Computed values

rev-vdW-DF2 run on ScBN2 [Pmma] finished: electron effective mass m* = 0.31 m_e